Computed values

| Compound | Symmetry | System | Theory | Result |
|---|---|---|---|---|
| Zn5SeTe4 | Cm | +3% uniaxial strain along [001], other dimensions held | r²SCAN | directionally averaged hole effective mass (harmonic mean) 0.241 m_e; energy relative to the unstrained structure 7.110 meV per atom; uniaxial stress σ (positive in tension) 2.830 GPa |
| C6H8B2O4 | P-1 | biaxially strained by +1.2% in the (010) plane | mTASK | calculated bandgap energy 4.4 eV |
| EuHg | Pm-3m | started as CsCl type | PBEsol+SOC | calculated bandgap energy 0.0 eV |
| HfNbS3Te | P3m1 | uniaxial [1-100] strain of -1.5% | HSE06 | calculated bandgap energy 0.0 eV |